First-principles data

Within RPBE//r2SCAN+rVV10, the etch step (*Si)2SiCl2 + HF(g) → (*Si)SiCl2F + *SiH (HF breaking the Si-Si back bond; once the site has reacted with 1 Cl2) on Si(100)-(2×1):Cl with one Cl per dimer atom (1.18 nm² cell) (remark: not checked against measurements; includes the strain of a crowded layer) is found to have an adsorption energy before reaction (negative if bound) of 0.06 eV, a reaction energy (from the separated reactants to the product) of -1.29 eV and a reaction energy (from the separated reactants to the product, at the best site found) of -1.43 eV.
The reaction O-SiH2(NEt2)* + H2O → O-SiH2(OH)* + HNEt2 (co-reactant's ligand exchange; following O-H* + SiH2(NEt2)2 → O-SiH2(NEt2)* + HNEt2; the grafted Si is bonded to one O of the surface) on α-cristobalite SiO₂(101) surface with a single-silanol density of 4.9 nm⁻² (1.63 nm² cell) was studied in ωB97M-V//r2SCAN+rVV10 (remark: not checked against measurements), where its adsorption energy before reaction (negative if bound) equals -0.64 eV, its reaction energy (from the separated reactants to the separated products) equals -0.26 eV, its reaction energy (from the separated reactants to the separated products, at the best site found) equals -0.47 eV, its reaction energy (from the separated reactants to the adsorbed products, before desorption) equals -1.10 eV and its desorption energy of the gaseous product equals 0.85 eV.